Calculated properties

optB88-vdW//rev-vdW-DF2 gives the reaction Ni(PF3)4(g) + 2 SiH2I2(g) → NiSi2(s) + 4 PF3(g) + 4 HI(g), per Ni(PF3)4 consumed (remark: this method missed its lab check, putting depositions too far uphill) a Gibbs reaction energy at 200 °C, all gases at 1 bar each of -0.29 eV.
r²SCAN predicts that layered hexagonal GaN alloyed with Fe (4.17% of the cation sublattice), flat layers imposed (0 GPa, Ga46Fe2N48 quasirandom supercell, single configuration) (remark: not checked against measurements) has an a-axis lattice parameter of 3.306 angstrom and a unit-cell dimension along the c axis of 4.736 angstrom.